compound, space group, functional, remark, heat of formation [eV per atom]
BaPtN, P42/mmc, DFT-PBEsol, -, -0.70
KLi2AsS4, I-42m, DFT-HSE06, -, -0.96
MoNbTaW, I4/mmm, DFT-HSE06, -, -0.12
As2CsKO4, C2, optB86b-vdW, doubtful: it includes the strain energy of another functional's geometry, -1.59
IrLaRh, Imma, MS-B86bl, doubtful: it includes the strain energy of another functional's geometry, -0.69
AlBrO4Sb2, P4/mmm, DFT-HSE06, -, -1.54
Ge2Pb2S3Se, R-3m, PET-OMAD-S (machine-learned potential), -, -0.39
Ag4Cu2Ga, I4/mmm, DFT-HSE06, doubtful: it includes the strain energy of another functional's geometry, 0.08
Mo3Si4Ge2, C2, MACE-MPA-0 (machine-learned potential), -, -0.33
MgTe4Tl2, R-3m, r2SCAN+D3(BJ), -, -0.37
AlMgY2, P4/mmm, DFT-HSE06, -, -0.35
CIn2LaRu2, P4/mmm, r2SCAN-L, doubtful: it includes the strain energy of another functional's geometry, -0.21
HfTi3, P63/mmc, PET-MAD-S 1.6 (machine-learned potential), -, 0.03
BiMg2Rb2Sb, P4mm, PBEsol+D3(BJ), doubtful: it includes the strain energy of another functional's geometry, -0.54
AsIn6N2P2Sb, P1, DFT (LDA), doubtful: it includes the strain energy of another functional's geometry, -0.07
Ca3SeC3, Cmmm, MS1, -, -0.61